According to DFT (r2SCAN), HfZrTi2Si8 [Amm2] (-2% biaxial strain in the (001) plane) has an average DOS within approximately ±0.4 eV of the Fermi level of 0.232 states/eV per atom, an energy difference ΔE with respect to the unstrained lattice of 13.05 meV per atom and an avg. in-plane stress (+ = tension) of -6.977 GPa.
At the PBE+D3(BJ) level, VSn3S8 [P2/m] (+1.5% uniaxial strain along [100]) shows an average DOS within approximately ±0.4 eV of the Fermi level of 0.331 states/eV per atom, a spin polarisation of the electronic states near the Fermi level of 47.53 %, a max. atomic spin moment m_s of 0.782 μ_B, an energy difference ΔE with respect to the unstrained lattice of 1.701 meV per atom and a σ (uniaxial, tension positive) of 1.715 GPa.
According to DFT (PBE), MgCr6Al2GaAs3 [P-6m2] (+1% biaxial strain in the (0001) plane) has an average DOS within approximately ±0.4 eV of the Fermi level of 0.745 states/eV per atom, an energy difference ΔE with respect to the unstrained lattice of 3.009 meV per atom and an avg. in-plane stress (+ = tension) of 3.409 GPa.
At the DFT (PBE) level, Ru2B3C [Pmn2_1] shows an average DOS within approximately ±0.4 eV of the Fermi level of 0.465 states/eV per atom.